DFT results

amorphous InGaZnO4 (a-InGaZnO4), In atom (bonded to 5 O; 3.04 Å from the defect) at interstitial H (charge +1; as a hydroxyl; nearest metals Ga at 2.3 Å, In at 2.7 Å, In at 2.8 Å, Ga at 2.8 Å and In at 3.0 Å); DFT (r2SCAN) (remark: not checked against measurements; a learned potential made the glass; without the cell's charged background, about 0.2 eV higher per unit of positive charge; with the core hole its sign may differ); initial-state In 1s core-level binding energy shift relative to the In average in the defect-free film: 0.34 eV; In 1s binding energy shift in the initial-state approximation, relative to the same atom without the defect: 0.19 eV